DFT results

Formula, Case, Theory, Remark, "Coverage-averaged reaction energy, 0 → this coverage [eV]", Mean differential reaction energy over the coverage step from 1.1 per nm² to this coverage [eV]
"AlN(10-10), with one NH2 on each top Al and one H on each top N, after replacing 2.2 NH2 per nm² by Cl", "reaction NH2(surface) + HCl(g) → Cl(surface) + NH3(g), 0.93 nm² cell", r2SCAN+rVV10, not checked against measurements, -1.04, -1.03